Task: estimate the DFT (r2SCAN) result for diffusion of interstitial Cu in tetragonal ZrO2 (charge state +2, unpaired electrons: 1) (remark: r2SCAN's barrier changed by +0.36 eV from the smaller supercell to the larger, so it may not be converged in the cell's size; With this defect the whole of the smaller supercell can distort from the tetragonal structure, and fall in r2SCAN by 0.7 eV; The lowest form's or the saddle's largest moves, in the smaller cell and then in HSE06, add up to over 0.8 Å, so HSE06's value is less sure).
Answer: barrier to long-range migration in three dimensions 1.98 eV

Task: estimate the DFT (r2SCAN) result for N migration by the interstitial mechanism in GeO2 (P3121) (α-quartz, charge -1).
Answer: barrier to long-range migration in three dimensions 1.76 eV

Task: estimate the r2SCAN on a learned potential's paths result for diffusion of interstitial Al in cubic AlP (ion charge: 3, path: the easiest).
Answer: diffusion energy barrier 1.38 eV

Q: What does RPA+ on r2SCAN's orbitals give for Mo migration by the interstitial mechanism in Ge (diamond-cubic, charge +1, unpaired electrons: 1) (remark: The search reached its limit of time before it had tried every likely hop, so a lower path is likelier than usual; The program warned of excitonic_instability at the lowest form or on the highest hop, so an electronic state may not be the lowest; If the spin changes on the way, to 3 unpaired electrons, the barrier in r2SCAN could be as low as 0.68 eV; If the spin changes on the way, to 5 unpaired electrons, the barrier in r2SCAN in the smaller cell could be as low as 0.83 eV; r2SCAN's gap at that k-point is only 0.41 eV in one structure, and the RPA is unsure at small gaps)?
A: The E_mig for diffusion in three dimensions is 1.19 eV.

Q: What does hybrid DFT (HSE06) give for diffusion of interstitial Cu in hexagonal BN (charge state +1) (remark: The lowest form's or the saddle's largest moves, in the smaller cell and then in HSE06, add up to over 0.8 Å, so HSE06's value is less sure)?
A: The (0 0 1) in-plane migration barrier is 0.04 eV.

Task: estimate the HSE06 on a learned potential's paths result for diffusion of interstitial Al in Al4 As3 Sb1 (P-43m, cubic) (ion charge: 3, path: the easiest).
Answer: diffusion energy barrier 0.80 eV

Task: estimate the hybrid DFT (HSE06) result for diffusion of interstitial F in 4H-SiC (charge state -1).
Answer: (0 0 1) in-plane migration barrier 2.47 eV

Q: What does RPA+ on HSE06's orbitals give for diffusion of interstitial N in hexagonal La2O3 (charge state +3) (remark: this method missed its lab check)?
A: The activation energy for migration in the (0 0 1) plane is 0.49 eV.

Q: What does hybrid DFT (HSE06) give for diffusion of interstitial S in β-Ga2O3 (charge state 0) (remark: this method missed its lab check)?
A: The [0 1 0] migration barrier is 0.47 eV.

Q: What does DFT (r2SCAN) give for diffusion of interstitial Li in monoclinic HfO2 (charge state +1)?
A: The (1 0 0) in-plane migration barrier is 1.21 eV and the upper-bound estimate of the three-dimensional migration energy barrier is 2.63 eV.

Q: What does DFT (r2SCAN) give for diffusion of interstitial Ta in ordered zinc-blende SiGe (charge state 0, unpaired electrons: 1) (remark: If the spin changes on the way, to 3 unpaired electrons, the barrier in r2SCAN could be as low as 2.05 eV; If the spin changes on the way, to 3 unpaired electrons, the barrier in HSE06 could be as low as 2.01 eV)?
A: The E_mig for diffusion in three dimensions is 2.21 eV.

Q: What does DFT (r2SCAN) give for Pd migration by the interstitial mechanism in LaAlO3 (R-3c) (rhombohedral, charge 0)?
A: The barrier to long-range migration in three dimensions is 0.78 eV.

Q: What does DFT (r2SCAN) give for diffusion of interstitial Sb in bixbyite Y2O3 (charge state -1)?
A: The barrier to long-range migration in three dimensions is 1.55 eV.

Q: What does DFT (r2SCAN) give for diffusion of interstitial Ni in rutile TiO2 (charge state +2, unpaired electrons: 2) (remark: By the program's test, r2SCAN's top is a crossing of two electronic states, and not a smooth saddle; this method missed its lab check)?
A: The [0 0 1] migration barrier is 0.95 eV.

Q: What does DFT (r2SCAN) give for diffusion of interstitial Sb in diamond-cubic C (charge state +1, unpaired electrons: 2) (remark: The final single points moved r2SCAN's barrier by +0.16 eV, so it depends on the k-points, or on which electronic state a run finds; If the spin changes on the way, to 0 unpaired electrons, the barrier in r2SCAN could be as low as 5.20 eV; If the spin changes on the way, to 0 unpaired electrons, the barrier in HSE06 could be as low as 5.27 eV)?
A: The barrier to long-range migration in three dimensions is 6.29 eV.

Task: estimate the RPA+ on r2SCAN's orbitals result for diffusion of interstitial Ru in corundum Al2O3 (charge state +2) (remark: At the highest saddle the closed shell isn't the lowest electronic state; this method missed its lab check).
Answer: [0 0 1] migration barrier 4.55 eV